Calculated properties

Q: What does the study of a defect (r²SCAN, against HSE06's band edges) give for a H interstitial defect in tetragonal CuMgHgInS4 (space group I-4)?
A: The defect's formation energy in mid-gap, under the growth that favours it is 1.11 eV.

Q: What does the study of a defect (r²SCAN, against HSE06's band edges) give for a H interstitial defect in tetragonal Ag2ZnSiTe4 (space group I-4)?
A: The defect's formation energy in mid-gap, under the growth that favours it is 1.63 eV.